Task: estimate the HSE result for In3Au6Bi2Sb (P1) (remark: doubtful: the cell and its end members may not have kept one structure).
Answer: ΔH_mix relative to InAu2Sb (Pm) and InAu2Bi (Pm) 3.718 meV per atom